Simulation summary

Crystal  Functional  Remark  Shortest distance to an Ta atom at the transition state of the lowest-barrier hop [Å]  Adatom height at the transition state of the easiest hop, relative to the clean surface's outermost atom [Å]  Bader charge in the transition state (TS) of the easiest hop [e]  Magnitude of the adatom's Hirshfeld spin moment at the transition state of the lowest-barrier hop [μ_B]
isolated Co adatom on Ta(110) with 25% Mn in the top layer  GGA-PBEsol  functionals disagree on its spin; the clean slab's structure differs between functionals; the added element's arrangement is assumed  2.29  1.73  -0.54  0.99